Calculated properties

With harmonic transition-state theory on rev-vdW-DF2, we obtain for CH$_{3}$CH(CH$_{3}$)OH* → CH$_{3}$CH(CH$_{2}$)OH* + H* on Cp-precovered Mo(110) (2.3 Cp/nm²) (lateral cell area: 1.75 nm²) (remark: this method missed its lab check on clean surfaces' barriers; any barrier to entering the layer is left out; may be too fast, as any rise to the separated fragments isn't counted) a base-10 logarithm of the reaction probability per incident gas molecule at 300 °C, if not blocked by the layer of -3.1.
With harmonic transition-state theory on rev-vdW-DF2, we obtain for the surface reaction HCOOH* → COOH* + H* over Rh(111) in the presence of 1.9 adsorbed acac groups per nm² (1.57 nm² cell, acac: acetylacetonate) (remark: this method missed its lab check on clean surfaces' barriers; any barrier to entering the layer is left out) a base-10 logarithm of the reaction probability per incident gas molecule at 300 °C, if not blocked by the layer of -0.3.
Calculations on the reaction HCOOH* → COOH* + H* on Ir(211) precovered with 1.6 acac per nm² (1.82 nm² cell, acac: acetylacetonate) with harmonic transition-state theory on optB88-vdW//rev-vdW-DF2 (remark: the same calculation in rev-vdW-DF2 missed its lab check on clean surfaces' barriers; the layer has a lower arrangement that the search missed; counts from the reactant's rearranged layer; the top may be too high, as its layer is in a higher form than the reactant's; the search may have missed a lower arrangement of the layer; any barrier to entering the layer is left out) yield a base-10 logarithm of the reaction probability per incident gas molecule at 300 °C, if not blocked by the layer of 0.0.
Calculations on HCHO* → CH$_{2}$* + O* on Ru(0001) already carrying 2.9 × 10¹⁴ PF$_{3}$/cm² (lateral cell area: 1.02 nm²) with harmonic transition-state theory on optB88-vdW//rev-vdW-DF2 (remark: the same calculation in rev-vdW-DF2 missed its lab check on clean surfaces' barriers; any barrier to entering the layer is left out) yield a base-10 logarithm of the reaction probability per incident gas molecule at 300 °C, if not blocked by the layer of -0.1.
Calculations on the reaction Ru(acac)2(CO)2* → Ru(acac)(CO)2* + acac* on Al-terminated RuAl(100) precovered with 1.9 CH3CH(CH2)CH3 per nm² (1.61 nm² cell, acac: acetylacetonate) with harmonic transition-state theory on optB88-vdW//rev-vdW-DF2 (remark: the same calculation in rev-vdW-DF2 missed its lab check on clean surfaces' barriers; any barrier to entering the layer is left out; may be too fast, as any rise to the separated fragments isn't counted) yield a base-10 logarithm of the reaction probability per incident gas molecule at 300 °C, if not blocked by the layer of 0.0.
With harmonic transition-state theory on rev-vdW-DF2, we obtain for MoCl$_{5}$(ads) → MoCl$_{4}$(ads) + Cl(ads) on MoSi$_{2}$(112) (tetragonal, Si termination, I precoverage 5.6 nm⁻²) (lateral cell area: 1.24 nm²) (remark: this method missed its lab check on clean surfaces' barriers; the surface itself rearranges; the layer rearranges into a higher form than its reference, and a lower one may exist; the search may have missed a lower arrangement of the layer; any barrier to entering the layer is left out) a base-10 logarithm of the reaction probability per incident gas molecule at 300 °C, if not blocked by the layer of 0.0.
Calculations on the decomposition of adsorbed AlH(CH$_{3}$)$_{2}$ to adsorbed Al(CH$_{3}$)$_{2}$ and adsorbed H on aluminum-terminated θ-CuAl$_{2}$(001) with 6.8 preadsorbed iodine atoms per square nanometer (lateral cell area: 1.46 nm²) with harmonic transition-state theory on rev-vdW-DF2 (remark: this method missed its lab check on clean surfaces' barriers; the surface itself rearranges; the layer rearranges into a higher form than its reference, and a lower one may exist; any barrier to entering the layer is left out) yield a base-10 logarithm of the reaction probability per incident gas molecule at 300 °C, if not blocked by the layer of -2.2.
Calculations on the TiSi$_{2}$(111) surface reaction Ti(CH$_{3}$)Cl$_{3}$* → Ti(CH$_{2}$)Cl$_{3}$* + H* (C54 structure, Si-terminated slab, 10.3 at./nm² of preadsorbed Cl) (lateral cell area: 1.36 nm²) with harmonic transition-state theory on optB88-vdW//rev-vdW-DF2 (remark: the same calculation in rev-vdW-DF2 missed its lab check on clean surfaces' barriers; the layer has a lower arrangement that the search missed; the surface itself rearranges; counts from the reactant's rearranged layer; the top may be too high, as its layer is in a higher form than the reactant's; may include a further rebuilding of the surface; may be too fast, as any rise to the separated fragments isn't counted) yield a base-10 logarithm of the reaction probability per incident gas molecule at 300 °C, if not blocked by the layer of -15.3.
With harmonic transition-state theory on optB88-vdW//rev-vdW-DF2, we obtain for chlorine transfer to the surface (Nb(CH$_{3}$)$_{3}$Cl$_{2}$* → Nb(CH$_{3}$)$_{3}$Cl* + Cl*) on Si-terminated NbSi$_{2}$(10$\bar{1}$2) with an initial Si adatom density of 13.7 nm⁻² (lateral cell area: 1.53 nm²) (remark: the same calculation in rev-vdW-DF2 missed its lab check on clean surfaces' barriers; the layer has a lower arrangement that the search missed; the barrier may be too high, as the path starts above the reactants' lowest state; may be too fast, as any rise to the separated fragments isn't counted) a log10 of the fraction of gas-phase collisions with the surface that lead to reaction at 300 °C of -5.5.